Formula	Space group	Case	Method	Average distance between Cr and its 14 nearest neighbours [angstrom]
V₄MnCrAl₂	Pmmm, orthorhombic	m/n superlattice, m = 2, n = 2	r2SCAN meta-GGA	2.715